Calculated properties

1. YSc2Al (P4mm, no. 99), (110) surface plane, film thickness 7.0 Å: r²SCAN density of states N(E) averaged over approximately E_F ± 0.2 eV 1.393 states/eV per atom
2. GeSi3C (R-3m), (11-20) surface, 5.4 Å film: LDA density of states N(E) averaged over approximately E_F ± 0.2 eV 0.298 states/eV per atom
3. V5Mo4Rh (P4/mmm): PBEsol density of states N(E) averaged over approximately E_F ± 0.2 eV 0.780 states/eV per atom, Hill shear modulus 79.04 GPa, isotropic Young's modulus in the Voigt–Reuss–Hill (VRH) scheme 214.0 GPa, C11 392.1 GPa, C12 182.3 GPa, C13 157.4 GPa
4. Ti3Ru (P4/mmm, no. 123), (110) surface plane, film thickness 8.6 Å: rVV10 density of states N(E) averaged over approximately E_F ± 0.2 eV 1.017 states/eV per atom
5. SrCa2Au (Pnma), (010) surface, 5.0 Å film: PBEsol density of states N(E) averaged over approximately E_F ± 0.2 eV 0.964 states/eV per atom
6. RuPtNi2Al4 (P4mm, no. 99): PBEsol density of states N(E) averaged over approximately E_F ± 0.2 eV 0.429 states/eV per atom, Hill shear modulus 75.31 GPa, isotropic Young's modulus in the Voigt–Reuss–Hill (VRH) scheme 199.6 GPa, C11 240.6 GPa, C12 154.9 GPa, C13 167.9 GPa
7. Mg4Pt2Ga3 (C2/m, no. 12), (110) surface plane, film thickness 8.1 Å: WC density of states N(E) averaged over approximately E_F ± 0.2 eV 0.484 states/eV per atom
8. Co2AuSn4 (R-3m, no. 166), (10-11) surface plane, film thickness 10.7 Å: PBEsol density of states N(E) averaged over approximately E_F ± 0.2 eV 0.763 states/eV per atom
9. Ir3Se2Te4 (C2/m): BLYP density of states N(E) averaged over approximately E_F ± 0.2 eV 0.193 states/eV per atom
10. V2WB6 (P6/mmm, no. 191), (10-10) surface plane, film thickness 18.1 Å: r²SCAN density of states N(E) averaged over approximately E_F ± 0.2 eV 0.439 states/eV per atom
11. Sc2RhGeSi (C2/m), (010) surface, 8.0 Å film: PBEsol density of states N(E) averaged over approximately E_F ± 0.2 eV 0.884 states/eV per atom
12. CoNi2Cu2Al5 (P4mm, no. 99), (110) surface plane, film thickness 8.2 Å: optPBE-vdW density of states N(E) averaged over approximately E_F ± 0.2 eV 0.434 states/eV per atom, maximum local spin moment 0.490 Bohr magnetons
13. RuPt4Pd (P4/mmm, no. 123), (110) surface plane, film thickness 5.8 Å: r2SCAN+D3(BJ) density of states N(E) averaged over approximately E_F ± 0.2 eV 1.286 states/eV per atom
14. Ta3WC3 (R3m): HISS density of states N(E) averaged over approximately E_F ± 0.2 eV 0.392 states/eV per atom
15. TaCo (P63/mmc, no. 194), (10-10) surface plane, film thickness 12.9 Å: mBEEF density of states N(E) averaged over approximately E_F ± 0.2 eV 1.210 states/eV per atom
16. ScZr2Fe, (001) film, about 8 Å thick (on the ordered crystal's own axes), with Mn for the outermost Fe: HSE06 density of states N(E) averaged over approximately E_F ± 0.2 eV 0.846 states/eV per atom